Calculated properties

ωB97M-V//ωB97X-D3(BJ) predicts that gas-phase fragmentation of the CHBr⁻ anion to CH⁻ and atomic bromine (remark: not checked against measurements) has an energy change on dissociation at 0 K of 3.49 eV. ωB97M-V//ωB97X-D3(BJ) predicts that the gas-phase dissociation MnMe2⁻ → MnMe⁻ + CH3 (remark: not checked against measurements) has an energy change on dissociation at 0 K of 2.46 eV.